Calculated properties

CrTi2S6 (space group C2/m)
functional: r2SCAN+SOC
magnetocrystalline anisotropy energy per unit volume: 0.058 MJ/m³
MAE: 0.062 meV per magnetic atom

TiCu4In (space group F-43m)
functional: r2SCAN+SOC
magnetocrystalline anisotropy energy per unit volume: 0.014 MJ/m³
MAE: 0.0073 meV per magnetic atom

Sc4FePd3 (space group P4/mmm)
functional: r2SCAN+SOC
magnetocrystalline anisotropy energy per unit volume: -0.082 MJ/m³
MAE: -0.071 meV per magnetic atom

Zr2Co3CuAl2 (space group P3m1)
functional: r2SCAN+SOC
magnetocrystalline anisotropy energy per unit volume: 0.082 MJ/m³
MAE: 0.020 meV per magnetic atom

Mg2MnNbN4 (space group P2/m)
functional: r2SCAN+SOC
magnetocrystalline anisotropy energy per unit volume: 0.043 MJ/m³
MAE: 0.022 meV per magnetic atom
anisotropy field: 0.20 T
magnetic hardness parameter: 0.44
BH_max limit: 54 kJ/m³

Cs2CuVCl6 (space group P-3m1)
functional: r2SCAN+SOC
magnetocrystalline anisotropy energy per unit volume: -0.28 MJ/m³
MAE: -0.45 meV per magnetic atom

MgFeB4 (space group Cmmm)
functional: r2SCAN+SOC
magnetocrystalline anisotropy energy per unit volume: 0.36 MJ/m³
MAE: 0.11 meV per magnetic atom

Mo3CrGa2C2 (space group P3m1)
functional: r2SCAN+SOC
magnetocrystalline anisotropy energy per unit volume: -0.15 MJ/m³
MAE: -0.10 meV per magnetic atom